DFT results

## ordered Ge2.5Si0.5N4 (F-43m, No. 216), (001) biaxial strain, ε = -1%
GGA-PBEsol results
strain energy Es: 2.802 meV/atom
average in-plane stress (σxx + σyy)/2 (tensile > 0): -4.624 GPa

## La3YO6 (Pm), -1% biaxial strain in the (001) plane
r²SCAN results
strain energy Es: 1.234 meV/atom
average in-plane stress (σxx + σyy)/2 (tensile > 0): -1.131 GPa

## ZrS2, sheet, under an in-plane biaxial strain of -0.75%
SevenNet-l3i5 (machine-learned potential) results
strain energy Es: 1.218 meV/atom
mean in-plane stress (σxx + σyy)/2 (negative in compression): -0.672 N/m

## YInGa2O6 (Cm, No. 8), uniaxial strain ∥ [100]: -1.2%
GGA-PBE results
strain energy Es: 0.735 meV/atom
uniaxial stress (+ tensile, − compressive): -1.368 GPa

## Al2O3 (R3m, No. 160), (0001) biaxial strain, ε = -2%
PET-OMAD-S (machine-learned potential) results
strain energy Es: 13.99 meV/atom
average in-plane stress (σxx + σyy)/2 (tensile > 0): -12.77 GPa

## Cu6AlSn (Pmm2, No. 25), uniaxial strain ∥ [001]: +3%
SevenNet-0 (machine-learned potential) results
strain energy Es: 2.074 meV/atom
uniaxial stress (+ tensile, − compressive): 1.654 GPa

## GaSb, uniaxial strain ∥ [111]: +3%
rev-vdW-DF2 results
strain energy Es: 6.945 meV/atom
uniaxial stress (+ tensile, − compressive): 2.369 GPa

## GeSi4 (R-3m), -0.5% biaxial strain in the (0001) plane
GFN1-xTB (tight binding) results
strain energy Es: 0.609 meV/atom
average in-plane stress (σxx + σyy)/2 (tensile > 0): -0.872 GPa

## AuCuSn8 (C222), +4.5% shear strain between [100] and [001]
PET-OMat-S (machine-learned potential) results
strain energy Es: 3.091 meV/atom
shearing stress: 0.877 GPa

## ordered W0.5Mo0.5O3 (P21, No. 4), (001) biaxial strain, ε = -1%
GGA-PBEsol results
strain energy Es: 0.336 meV/atom
average in-plane stress (σxx + σyy)/2 (tensile > 0): -0.400 GPa

## MoAg (P4/mmm), +1.2% biaxial strain in the (001) plane
PET-OMat-S (machine-learned potential) results
strain energy Es: 4.053 meV/atom
average in-plane stress (σxx + σyy)/2 (tensile > 0): 3.192 GPa

## PdNi3GeSi3 (Pm, No. 6), -2.25% (100) biaxial strain, out-of-plane dimension fixed
PET-OMat-S (machine-learned potential) results
strain energy Es: 13.86 meV/atom
average in-plane stress (σxx + σyy)/2 (tensile > 0): -7.910 GPa